DFT results

Calculations on trigonal HfZrPtSe₆ in No. 156 (-0.5% biaxial strain in the (0001) plane) with r²SCAN+rVV10 (remark: without LO-TO splitting) yield a highest phonon wavenumber at q = 0 (without LO–TO splitting) of 270 cm⁻¹.
With SevenNet-l3i5 (machine-learned potential), we obtain for hexagonal Ta₄Ni₃ in No. 191 a Hill-averaged shear modulus GH of 64.40 GPa, a Hill-averaged Young's modulus of 176.5 GPa, an elastic stiffness coefficient c11 of 325.5 GPa, an elastic stiffness coefficient c12 of 167.5 GPa, an elastic stiffness coefficient c13 of 170.4 GPa and an elastic stiffness coefficient c33 of 384.5 GPa.
With HSE06+D3(BJ), we obtain for rhombohedral antimony(III) telluride in No. 166 (+1.2% shear strain between [1-100] and [11-20]) an elastic strain energy of 0.693 meV atom⁻¹ and a stress in shear of 0.592 GPa.
Calculations on tetragonal AgGa₂SbTe₂ in No. 119 with PBEsol yield an atomic volume of 30 Å3/atom.
With vdW-DF2, we obtain for rhombohedral InGa₅BAs₇ in No. 160 (+3% uniaxial strain along [0001]) a calculated bandgap energy of 0.0 eV.
With r²SCAN, we obtain for trigonal Ni₂Cu₃ in No. 164 a formation enthalpy of 0.3 eV atom⁻¹.
With r²SCAN+D3(BJ), we obtain for trigonal PtTiNb₂S₈ in No. 156 (+2.4% biaxial strain in the (0001) plane, other dimensions held) a softest optical mode frequency at q = 0 (negative if unstable) of 19.80 cm⁻¹.
Calculations on ZnGaAlSe3Te in P1 with r²SCAN yield a me* of 0.19 m0.